A P-for-O substitution (PO) in c-indium oxide (charge +2, spin 1/2, about C1 symmetry, nucleus: In with 4 O at 2.07 to 2.17 Å and 1 P at 2.36 Å, 2.36 Å from the atom with the most spin) was studied in DD-PBE0 on HSE06 geometries (remark: this charge is never the stable one; the isotropic part lacks core polarization), where its Fermi contact hyperfine parameter a of ¹¹⁵In equals -93.7 MHz and its axial component of the ¹¹⁵In hyperfine tensor, (A∥ − a_iso)/2 equals 4.79 MHz.